DFT results

AM05 gives Pt3PdGe4 (space group #6) (remark: doubtful: it includes the strain energy of another functional's geometry) a ΔH_f of -0.51 eV per atom.
PET-OMAD-S (machine-learned potential) gives Pd2GeSi (space group #26) a ΔH_f of -0.56 eV per atom.
PBE+D3(BJ) predicts that Sb4SeS (space group #164) has a ΔH_f of -0.12 eV per atom.
PBEsol gives HfV3O8 (space group P-4m2) a ΔH_f of -2.53 eV per atom.
PBE predicts that Pb2ZrVS6 (space group #164) has a ΔH_f of -0.78 eV per atom.
PBEsol gives Cd3PbS4 (space group #221) a ΔH_f of -0.50 eV per atom.
r2SCAN gives CoNi2B3 (space group #38) (remark: doubtful: it includes the strain energy of another functional's geometry) a ΔH_f of -0.25 eV per atom.
PBEsol+D3(BJ) predicts that α-silver antimony sulfide (space group #15) (remark: doubtful: it includes the strain energy of another functional's geometry) has a ΔH_f of -0.22 eV per atom. When AgSbS2 (phase not stated) is measured, the formation enthalpy is -103 kJ/mol (298 K, EMF).
PBEsol gives SbTe4 (space group P4/mcc) a ΔH_f of 0.05 eV per atom.
r2SCAN+rVV10 gives Pb5S2Se3 (space group R-3m) (remark: doubtful: it includes the strain energy of another functional's geometry) a ΔH_f of -0.71 eV per atom.
r2SCAN gives CuTa (space group Cmcm) (remark: doubtful: it includes the strain energy of another functional's geometry) a ΔH_f of 0.13 eV per atom.
r2SCAN gives Hf2TiNb2N5 (space group R3m) (remark: doubtful: it includes the strain energy of another functional's geometry) a ΔH_f of -1.60 eV per atom.
MACE-MPA-0 (machine-learned potential) predicts that Al5BAs6 (space group P3m1) has a ΔH_f of -0.28 eV per atom.
PBE predicts that CuAu-ordered Ga2PAs has a ΔH_f of -0.38 eV per atom.
PBEsol predicts that Sn2Ge3Si3 (space group #156) has a ΔH_f of 0.09 eV per atom.
PBEsol gives HfTaO4 (space group #166) (remark: doubtful: it includes the strain energy of another functional's geometry) a ΔH_f of -2.93 eV per atom.
PBE predicts that Cd6ZnS7 (space group #119) (remark: doubtful: it includes the strain energy of another functional's geometry) has a ΔH_f of -0.66 eV per atom.
PET-OMat-S (machine-learned potential) predicts that Ta4VN5 (space group P-6m2) has a ΔH_f of -1.17 eV per atom.
PBEsol predicts that CrCdTe2 (space group #160) (remark: doubtful: it includes the strain energy of another functional's geometry) has a ΔH_f of 0.02 eV per atom.
PBE+U predicts that BaMn2F7 (space group C2/c) has a ΔH_f of -3.27 eV per atom.
optB88-vdW predicts that Zr2Ag (space group #139) has a ΔH_f of -0.13 eV per atom.
PBEsol gives Au2CuSn (space group #99) a ΔH_f of -0.05 eV per atom.
r2SCAN gives AgAlTe2 (space group R-3m) (remark: doubtful: it includes the strain energy of another functional's geometry) a ΔH_f of -0.27 eV per atom.
r2SCAN predicts that InGaAl2N4 (space group #6) (remark: doubtful: it includes the strain energy of another functional's geometry) has a ΔH_f of -0.91 eV per atom.
SevenNet-0 (machine-learned potential) predicts that ZrTiSi4 (space group P2/c) has a ΔH_f of -0.59 eV per atom.
PBEsol predicts that Co2AgCu (space group #187) has a ΔH_f of 0.35 eV per atom.
LDA gives AlBNP (space group #38) (remark: doubtful: it includes the strain energy of another functional's geometry) a ΔH_f of -0.21 eV per atom.
AM05 predicts that VHfZrNbO8 (space group #82) (remark: doubtful: it includes the strain energy of another functional's geometry) has a ΔH_f of -2.88 eV per atom.
LDA predicts that bismuth(III) oxide (space group #132) has a ΔH_f of -1.10 eV per atom. In experiments on Bi2O3 (P21/c), the formation enthalpy is -571 kJ/mol (298 K).
PET-MAD-S 1.6 (machine-learned potential) gives Ti3MoSi3Ge (space group #25) a ΔH_f of -0.39 eV per atom.
PBEsol predicts that germanium nitride (space group #220) (remark: doubtful) has a ΔH_f of -0.10 eV per atom. In experiments on Ge3N4 (phase not stated), the formation enthalpy is -65.3 kJ/mol (298 K).
PBEsol predicts that SnCdS2 (space group P4/mmm) has a ΔH_f of -0.48 eV per atom.